Simulation summary

1. amorphous multicomponent oxide with In, Ga and Zn cations in a mole ratio of 1:4:1, Ga atom (with a share of the trapped electrons; neighbours O at 1.85, 1.87 and 1.97 Å; nearest metal Ga at 2.42 Å; 1.68 Å from the defect) at an O vacancy holding one H (charge -1; as H on metal; the missing O was bonded to 3 Ga; nearest metals Ga at 1.6 Å, Ga at 1.7 Å, Ga at 2.1 Å, Ga at 3.4 Å and Ga at 3.5 Å): LAK ΔSCF on r²SCAN geometries (remark: not checked against measurements; a learned potential made the glass; metals trap two of the electrons, and in HSE06 such forms are almost never as stable as charge +1; without the cell's charged background, about 0.2 eV higher per unit of positive charge) core-level Ga 2p binding-energy shift (relative to its element's mean in the defect-free film) -0.74 eV
2. amorphous In-Ga oxide (In:Ga = 1:2), Ga atom (with a share of the trapped electrons; neighbours O at 1.87, 1.88 and 1.90 Å; nearest metal In at 2.51 Å; 2.92 Å from the defect) at an O vacancy holding one H (charge -1; as H on metal; the missing O was bonded to 3 Ga; nearest metals Ga at 1.6 Å, Ga at 2.1 Å, Ga at 2.9 Å, In at 3.1 Å and In at 3.4 Å): r²SCAN ΔSCF (remark: not checked against measurements; a learned potential made the glass; metals trap two of the electrons, and in HSE06 such forms are almost never as stable as charge +1; includes a lasting rearrangement of the glass; without the cell's charged background, about 0.2 eV higher per unit of positive charge) core-level Ga 2p binding-energy shift (relative to its element's mean in the defect-free film) -0.07 eV
3. amorphous Ga2O3, nearest metal to an H on metal at an O vacancy holding one H (charge -1; with two electrons trapped on metals): LAK ΔSCF on r²SCAN geometries (remark: not checked against measurements; a learned potential made the glass; without the cell's charged background, about 0.2 eV higher per unit of positive charge; some sites aren't minima in HSE06; some sites include a lasting rearrangement of the glass) core-level Ga 2p binding-energy shift (relative to its element's mean in the defect-free film, mean over 24 sites where that is Ga) -0.27 eV, core-level Ga 2p binding-energy shift (relative to its element's mean in the defect-free film, lowest of 24 sites where that is Ga) -0.85 eV, core-level Ga 2p binding-energy shift (relative to its element's mean in the defect-free film, highest of 24 sites where that is Ga) 0.39 eV, core-level Ga 2p binding-energy shift (relative to its element's mean in the defect-free film, mean over the 7 sites where it's bonded to 3 O and 1 H) -0.25 eV, core-level Ga 2p binding-energy shift (relative to its element's mean in the defect-free film, mean over the 16 sites where it's bonded to 4 O and 1 H) -0.26 eV
4. amorphous gallium-zinc oxide (5:1 Ga:Zn), Ga atom (with a share of the trapped electrons; neighbours O at 1.86, 1.86 and 1.91 Å; nearest metal Ga at 2.40 Å; 1.43 Å from the defect) at an O vacancy (charge 0; the missing O was bonded to 3 Ga; nearest metals Ga at 1.4 Å, Ga at 1.6 Å, Ga at 2.6 Å, Ga at 3.3 Å and Ga at 3.3 Å): r²SCAN ΔSCF (remark: not checked against measurements; a learned potential made the glass; includes a lasting rearrangement of the glass) core-level Ga 2p binding-energy shift (relative to its element's mean in the defect-free film) -0.21 eV
5. amorphous indium-gallium oxide (1:1 In:Ga), Ga atom (with a share of the trapped electrons; neighbours O at 1.88, 1.90 and 1.95 Å; nearest metal In at 2.70 Å; 4.09 Å from the defect) at interstitial H (charge -1; as a hydroxyl; nearest metals Ga at 2.3 Å, Ga at 2.5 Å, In at 2.6 Å, Ga at 2.6 Å and In at 2.9 Å): HSE06 ΔSCF on r²SCAN geometries (remark: not checked against measurements; a learned potential made the glass; metals trap two of the electrons, and in HSE06 such forms are almost never as stable as charge +1; includes a lasting rearrangement of the glass; without the cell's charged background, about 0.2 eV higher per unit of positive charge) core-level Ga 2p binding-energy shift (relative to its element's mean in the defect-free film) -0.19 eV
6. amorphous In-Ga-Zn oxide (In:Ga:Zn = 2:1:3), Ga atom (neighbours O at 1.81, 1.83, 1.88 and 1.98 Å; nearest metal In at 2.99 Å; 2.44 Å from the defect) at interstitial H (charge +1; as a hydroxyl; nearest metals Ga at 2.4 Å, Zn at 2.6 Å, Zn at 2.7 Å, In at 2.7 Å and Ga at 3.0 Å): LAK ΔSCF on r²SCAN geometries (remark: not checked against measurements; a learned potential made the glass; without the cell's charged background, about 0.2 eV higher per unit of positive charge) core-level Ga 2p binding-energy shift (relative to its element's mean in the defect-free film) 0.28 eV
7. amorphous multicomponent oxide with In, Ga and Zn cations in a mole ratio of 10:1:1, metal with a share of the trapped electrons at an O vacancy (charge 0): r²SCAN ΔSCF (remark: not checked against measurements; a learned potential made the glass; some sites may ionize in a larger cell; some sites aren't minima in HSE06; some sites include a lasting rearrangement of the glass) core-level Ga 2p binding-energy shift (relative to its element's mean in the defect-free film, mean over 7 sites where that is Ga) -0.39 eV, core-level Ga 2p binding-energy shift (relative to its element's mean in the defect-free film, lowest of 7 sites where that is Ga) -0.77 eV, core-level Ga 2p binding-energy shift (relative to its element's mean in the defect-free film, highest of 7 sites where that is Ga) 0.14 eV, scatter (1σ) of the core-level Ga 2p binding-energy shift (over 7 sites where that is Ga) 0.36 eV
8. zinc-blende GaP (F-43m), Hg on Ga's site, charge -1, atom: Ga with 4 P at 2.32 to 2.37 Å, 3.9 Å from the defect: PBEsol ΔSCF on r²SCAN geometries (remark: such values missed their lab check, which had only other elements; one k-point can split like atoms by about 0.3 eV) core-level Ga 2p binding-energy shift (relative to the perfect crystal) -0.33 eV
9. amorphous indium-gallium oxide (2:1 In:Ga), Ga atom (neighbours O at 1.86, 1.91, 1.91 and 2.00 Å; H at 1.77 Å; nearest metal In at 3.01 Å; 1.77 Å from the defect) at an O vacancy holding two H (charge 0; as two H on metals; the missing O was bonded to 1 In and 2 Ga; nearest metals Ga at 2.0 Å, Ga at 2.1 Å, In at 2.4 Å, In at 2.9 Å and Ga at 3.6 Å): r²SCAN ΔSCF (remark: not checked against measurements; a learned potential made the glass) core-level Ga 2p binding-energy shift (relative to its element's mean in the defect-free film) 0.00 eV
10. Al0.25Ga0.75N/Si3N4 heterostructure formed on the polar surfaces of Al0.25Ga0.75N, Ga atom (bonded to 4 N at 1.84 to 1.97 Å; 1.8 Å from the defect's centre; 1.5 Å into the Al0.25Ga0.75N from the interface at the N face (000-1) of Al0.25Ga0.75N) at an N dangling bond (backed by three Ga) (charge -1; 1.0 Å into the Al0.25Ga0.75N from the interface at the N face (000-1) of Al0.25Ga0.75N) in a stack: r²SCAN ΔSCF on HSE06 geometries (remark: atoms' shifts narrowly missed their lab check; one small model of the interface) core-level Ga 2p binding-energy shift (relative to the mean line inside the Al0.25Ga0.75N without the defect) -0.55 eV
11. amorphous indium-gallium oxide (1:5 In:Ga), Ga atom (with a share of the trapped electrons; neighbours O at 1.93, 1.94 and 2.00 Å; nearest metal Ga at 2.41 Å; 2.58 Å from the defect) at interstitial H (charge -1; as a hydroxyl; nearest metals Ga at 2.3 Å, Ga at 2.5 Å, Ga at 2.6 Å, Ga at 2.7 Å and Ga at 2.9 Å): r²SCAN ΔSCF (remark: not checked against measurements; a learned potential made the glass; metals trap two of the electrons, and in HSE06 such forms are almost never as stable as charge +1; includes a lasting rearrangement of the glass; without the cell's charged background, about 0.2 eV higher per unit of positive charge) core-level Ga 2p binding-energy shift (relative to its element's mean in the defect-free film) -0.42 eV
12. GaN/SiO2 heterostructure formed on the polar surfaces of GaN, Ga atom (bonded to 2 O at 1.78 to 1.95 Å and 2 N at 1.92 to 1.93 Å; 2.0 Å from the defect's centre; 0.7 Å into the GaN from the interface at the Ga face (0001) of GaN) at an N vacancy (charge -1; 1.3 Å into the GaN from the interface at the Ga face (0001) of GaN) in a stack: HSE06 ΔSCF (remark: atoms' shifts narrowly missed their lab check; one small model of the interface; atoms move off their sites) core-level Ga 2p binding-energy shift (relative to the mean line inside the GaN without the defect) -0.46 eV